Simulation summary

Compound	Symmetry	System	Functional	Remark	Vacuum work function [eV]
In₃Y₄Mg	I4/mmm	(100) facet, 13.1 Å slab	HSE	-	3.77
Ir₂Ti₂Y	I4/mmm	(100) facet, 6.3 Å slab	GGA-PBEsol	-	3.99
RhYSb	F4̄3m	(110) facet, 4.6 Å slab	N12	-	3.07
Al₂Au₂Sr	P4/nmm	(100) facet, 4.4 Å slab	HSE	-	3.33
Pt3Cu	P4/mmm	(110) surface, 7.7 Å film	r2SCAN+SOC	-	5.43
Al₃Ga₂Zn₂	C2/m	(100) facet, 11.4 Å slab	r2SCAN+SOC	-	4.29
La2RhGa	P21/m	(010) surface, 7.8 Å film	r²SCAN	-	2.85
FeZr₃	Cmcm	(100) facet, 6.5 Å slab	r2SCAN+rVV10	doubtful: the cells may be in different spin or electronic states, so their differences needn't come from the stated change	3.40
GaCuMn	-	(112̄0) slab, about 8 Å thick, with silver in place of the outermost copper	HSE	doubtful	4.54
Pt₅Fe₄Nb	P4/mmm	(101) facet, 10.8 Å slab	MGGAC	-	4.57
Sn₂Rh₂Sr	I4/mmm	(100) facet, 8.8 Å slab	HSE	-	3.81
RbCsO₂Cl	Cm	(010) facet, 4.9 Å slab	r2SCAN+D3(BJ)	-	4.15
Al₂CuCo	Fm3̄m	(110) facet, 8.2 Å slab	MVS	-	4.76
Cu₂ScY	P4/mmm	(110) facet, 9.4 Å slab	vdW-DF-cx	-	3.41
Mg3La4Ge	P4/mmm	(110) surface, 11.1 Å film	HSE	-	3.16
YNi2Al2	I4/mmm	(100) surface, 5.9 Å film	r²SCAN	-	4.08
SnPd₅	-	(110) slab, t_film ≈ 9 Å, surface ∥ parent {111}_cubic, outermost Pd → Ni	GGA-PBEsol	-	4.86
Al₅W₂	P4/mbm	(100) facet, 13.7 Å slab	HISS	-	4.75
V3WRu2	Cmmm	(010) surface, 6.4 Å film	HSE	-	4.89
HfTi2C2N	I4mm	(110) surface, 6.6 Å film	MS-PBEl	-	3.29
Ti3Ru3Ni2Al2	Amm2	(010) surface, 4.1 Å film	HSEsol	-	4.39
Ti3C2O	C2/m	(010) surface, 13.6 Å film	r2SCAN+D3(BJ)-ATM	-	3.04
RuMo₂Ti₂	I4/mmm	(110) facet, 8.7 Å slab	rev-vdW-DF2	-	4.64
ZrAuGa	P63mc	(11-20) surface, 8.7 Å film	optPBE-vdW	-	4.64
CsO₃	P2₁/c	(010) facet, 9.0 Å slab	SOGGA	doubtful: the cell's symmetry or starting geometry may have kept it from a lower structure	3.74
ordered Mg₀.₆Zn₀.₄	Immm	(100) facet, 8.8 Å slab	HSE	-	4.00
Ca₄S₃	R3̄m	(101̄1) facet, 10.2 Å slab	N12	-	3.52
Fe₄Mo	I4/mmm	(001) facet, 14.5 Å slab	GGA-PBEsol	-	3.94
MoRuGe	P-6m2	(11-20) surface, 10.5 Å film	optPBE-vdW	-	4.81
Al₃AuRh₂Zr₃	P6̄2m	(101̄0) facet, 6.3 Å slab	WC	-	3.55
AlZn₂Cu	Pmmn	(100) facet, 4.3 Å slab	DFT-LDA	-	4.34
Al₃V₅	I4/mmm	(100) facet, 9.1 Å slab	r²SCAN	-	4.50